| Formula | System | Method | Remark | Hf 4f7/2 XPS peak position on a binding-energy scale zeroed at the adsorbate-free surface's vacuum level and calibrated with one measured line [eV] |
|---|---|---|---|---|
| clean monoclinic HfO2(001) slab | surface Hf atom (bonded to 6 O; 0.8 Å below the adsorbate-free surface's top heavy atom) beside reacted HF (split into F (on Hf) and H (on O)), areal coverage of 0.95 per square nanometer | PBEsol ΔSCF on r2SCAN+rVV10 geometries | its lab check passed, but had no case like this; the surface is metastable, as it has a lower form; its calibration, in a metal, may not carry over; other products may be lower; less sure for a transition metal in a compound | 21.86 |